DFT results

Al solute at the (20-21)[1-210] STGB in hcp Ru, Ru-site substitution, solute areal density 4.18 nm⁻² by r2SCAN meta-GGA → nearest-neighbor Al-Ru distance (shortest) 2.65 Å, minimum Al–Al separation 2.70 Å, Bader charge on the aluminum solute 1.71 e, grain boundary expansion relative to the clean boundary, measured along the boundary normal 0.03 Å
O vacancy near the interface of HfO2/SiO2 on Si(001), 1.6 Å into the amorphous SiO2 from interface 2, the first interface of SiO2 with HfO2, at a site bonded to 2 Si, Fermi level at the VBM of Si, against O2 molecules by HISS (remark: one site in one model; not checked against measurements) → formation energy of the 0 charge state 5.59 eV